First-principles data

## LiMoS2 (space group P-1), holes
HSE06 with spin–orbit coupling results
Seebeck coefficient at 900 K (doping 1e+18 per cm³): 805 μV/K
Seebeck coefficient at 900 K (doping 1e+19 per cm³): 616 μV/K
Seebeck coefficient at 900 K (doping 1e+20 per cm³): 417 μV/K
Seebeck coefficient at 900 K (doping 1e+21 per cm³): 219 μV/K